Computed values

1. LiYI4 (space group C2/m): PET-MAD-S 1.6+D3(BJ) (machine-learned potential) bulk modulus B0 14 GPa
2. MnIrCu2 (space group I4/mmm): SevenNet-0 (machine-learned potential) bulk modulus B0 142 GPa
3. tetragonal HfTaIn4 (space group P4/mmm): MACE-MPA-0 (machine-learned potential) bulk modulus B0 92 GPa
4. CdIn2SiO6 (space group R3): GGA-PBEsol bulk modulus B0 167 GPa
5. cubic Sr3NF3 (space group Pm-3m): optPBE-vdW bulk modulus B0 60 GPa
6. MoCu3Zn2 (space group P4/mmm): PET-OMat-S (machine-learned potential) bulk modulus B0 135 GPa
7. triclinic GaPOS3 (space group P1): GGA-PBEsol bulk modulus B0 26 GPa
8. monoclinic MgCdPb4S2Se4 (space group Cm): PET-MAD-S 1.6 (machine-learned potential) bulk modulus B0 24 GPa